{"formula": "PbTi2GeO6", "sg": "P4mm", "xc": "LAK", "remark": "doubtful", "electron effective mass m* [mₑ]": 1.34}
{"formula": "rhombohedral GaInS2", "sg": "R3m", "xc": "GW (G0W0 from PBE)", "calculated band gap Eg [eV]": 1.9}
{"formula": "trigonal AlGa5Sb6", "sg": "P3m1", "xc": "GGA-PBEsol", "ΔHf [eV/atom]": -0.1}
{"formula": "Ba2SrHf3O9", "sg": "P-3m1", "xc": "r2SCAN+rVV10", "remark": "doubtful: it includes the strain energy of another functional's geometry", "ΔHf [eV/atom]": -3.8}